Computed values

Task: estimate the MACE-MPA-0 (machine-learned potential) result for Si2GeN4 (Imma).
Answer: mixing energy relative to Ge3N4 and Si3N4 in the Fd-3m structure 46.80 meV/atom